Simulation summary

## SrCr₂C₂ [#139], (001)-plane biaxial strain: -0.5%
HSE06 results
theoretical band gap: 0.0 eV

## MgLaPtAu [#160]
WC results
density of states within about 0.2 eV of the Fermi level: 0.452 states/eV per atom
mean Fermi velocity: 5.786 10⁵ m/s

## LaCu₂Ga₃ [#191]
r2SCAN results
volume: 17 Å³ per atom

## Au₅Ag [#123]
r2SCAN+rVV10 results
remark: doubtful
density of states within about 0.2 eV of the Fermi level: 0.238 states/eV per atom